CaCoMnGe2 (I-4m2), (100) surface, 5.9 Å film by PET-OMat-S (machine-learned potential) → specific surface energy 1.28 J m-2
Mg6InGa5 (C2/m), (010) surface, 6.4 Å film by r²SCAN → specific surface energy 0.76 J m-2
TlMg2(10-10) (P-62m, no. 189), 21.1 Å thick film by HSE (remark: doubtful: it includes the strain energy of another functional's geometry) → specific surface energy 0.61 J m-2
ZnInAsSe (R3m), (11-20) surface, 8.3 Å film by r²SCAN → specific surface energy 0.45 J m-2
Ba3CaMg2 (P4/mmm), (101) surface, 8.2 Å film by PET-OMat-S (machine-learned potential) → specific surface energy 0.34 J m-2
BiMoTi4(100) (C2/m, no. 12), 14.3 Å thick film by HSEsol (remark: doubtful: it includes the strain energy of another functional's geometry) → specific surface energy 2.45 J m-2
CoPdSi (P4/nmm), (100) surface, 7.0 Å film by r²SCAN → specific surface energy 2.11 J m-2
Sn3Y5(100) (I4/mcm, no. 140), 11.9 Å thick film by SevenNet-l3i5 (machine-learned potential) → specific surface energy 0.76 J m-2
In4GaNAs4 (I-4), (100) surface, 18.2 Å film by mBEEF (remark: doubtful: it includes the strain energy of another functional's geometry) → specific surface energy 0.87 J m-2
Mn3Ge2(10-11) (R-3m, no. 166), 4.2 Å thick film by r²SCAN (remark: doubtful) → specific surface energy 1.10 J m-2
RuCaBN(100) (P4/nmm, no. 129), 3.6 Å thick film by PET-OMAD-S (machine-learned potential) → specific surface energy 1.67 J m-2
RbTlCdSe2 (C2/m), (010) surface, 4.4 Å film by PBEsol+D3(BJ) (remark: doubtful: it includes the strain energy of another functional's geometry) → specific surface energy 0.47 J m-2
PdSrTe(11-20) (P-6m2, no. 187), 9.2 Å thick film by r²SCAN → specific surface energy 0.69 J m-2
Al4CuRu4Nb(010) (Amm2, no. 38), 4.2 Å thick film by MACE-MPA-0 (machine-learned potential) → specific surface energy 1.91 J m-2
SnPtLu(10-10) (P-62m, no. 189), 6.4 Å thick film by PET-OMat-S (machine-learned potential) → specific surface energy 1.17 J m-2
RuMo2V3(101) (P4/mmm, no. 123), 11.4 Å thick film by r²SCAN+SOC (remark: doubtful: it includes the strain energy of another functional's geometry) → specific surface energy 3.19 J m-2
CoRh(10-10) (P-3m1, no. 164), 9.0 Å thick film by r²SCAN (remark: doubtful) → specific surface energy 2.41 J m-2
ZnNi4(110) (I4/m, no. 87), 3.9 Å thick film by MACE-MPA-0 (machine-learned potential) → specific surface energy 2.43 J m-2
KRhSe2 (P-3m1), (11-20) surface, 9.6 Å film by GGA-PBEsol → specific surface energy 0.73 J m-2
ZnPdRhMg(110) (F-43m, no. 216), 8.6 Å thick film by vdW-DF-C09 (remark: doubtful: it includes the strain energy of another functional's geometry) → specific surface energy 1.94 J m-2
Pd2ZrSb(10-10) (P6_3/mmc, no. 194), 11.5 Å thick film by HSE (remark: doubtful: it includes the strain energy of another functional's geometry) → specific surface energy 1.56 J m-2
CaPt2Ga2 (P4/nmm), (100) surface, 6.1 Å film by PET-MAD-S 1.6 (machine-learned potential) → specific surface energy 1.13 J m-2
Al2CuCo3(11-20) (P3m1, no. 156), 7.8 Å thick film by GGA-PBEsol → specific surface energy 1.89 J m-2
Al2FeLiO6(010) (C2/m, no. 12), 4.2 Å thick film by GGA-PBEsol (remark: not the ground state) → specific surface energy 1.65 J m-2